First-principles data

Q: What does LAK with a full core hole on r²SCAN geometries give for an O atom (neighbours Zn at 1.89 Å (which has 4 O), In at 2.22 Å (6 O), In at 2.23 Å (6 O), In at 2.27 Å (6 O)) in non-crystalline InGaZnO4 (defect-free quenched configuration #8, spectral broadening 1 eV, measured ZnO peak used as the energy calibration standard) (remark: such values missed their lab check; a learned potential made the glass)?
A: The O K-edge absorption onset at a cross section of 0.25 Mb is 531.94 eV, the spectral centroid E_c of the oxygen K-edge absorption in the range 528 to 548 eV is 538.05 eV, the energy position of peak 1 of 4 in the O K-edge X-ray absorption near-edge structure is 534.0 eV, the position of the 2nd of 4 oxygen K-edge absorption peaks is 538.1 eV, the energy of the 3rd of 4 peaks in the O K-edge XAS spectrum is 541.0 eV and the O K-edge XAS peak position (4th of 4 peaks) is 545.7 eV.